DFT results

Mn incorporated on Al or Ga sites at the Al0.5Ga0.5As/GaAs(001) heterojunction interface, 1.56×10¹⁴/cm²; HSE06 hybrid DFT; relative energy (Ga site in bulk-like GaAs vs. main interface site): -0.02 eV; energy with respect to the main interfacial site when substituting for gallium in the fourth atomic layer of GaAs: 0.00 eV; solute energy relative to the main interface site (substituted for Ga, second atomic layer on the GaAs side): 0.02 eV; relative energy (Ga site in bulk-like Al0.5Ga0.5As vs. main interface site): 0.04 eV
silicon replacing germanium at the interface between NiGe(010) and Ge(001), 1.55×10¹⁴/cm²; HSE06 hybrid DFT (remark: an idealized interface; the same calculation in r2SCAN failed its lab check); energy on the substitutional site in the interior of Ge relative to the main interface site: 0.35 eV; solute energy relative to the main interface site (Ge site, third atomic layer on the Ge side): 0.36 eV; solute energy relative to the main interface site (substituted for Ge, second atomic layer on the NiGe side): -0.01 eV; energy on the Ge site in the third NiGe atomic layer relative to the main interface site: 0.00 eV; relative energy (Ge site in bulk-like NiGe vs. main interface site): -0.01 eV
Ga in place of Ge at the interface of PtGe2(100) on Ge(001), 1.55×10¹⁴ per cm²; HSE06 hybrid DFT (remark: the contact is strongly strained; an idealized interface; the same calculation in r2SCAN failed its lab check); energy on the substitutional site in the interior of Ge relative to the main interface site: 0.78 eV; solute energy relative to the main interface site (Ge site, third atomic layer on the Ge side): 0.81 eV; energy change on moving the impurity from the main interface site to the Ge site in the first atomic layer of PtGe2: 0.00 eV; relative energy (Ge site in bulk-like PtGe2 vs. main interface site): 0.19 eV
C substituting for Ge or Si at the Ge/Si(111) heterointerface, 1.95×10¹⁴/cm²; r2SCAN meta-GGA; energy on the substitutional site in the interior of Ge relative to the main interface site: 0.23 eV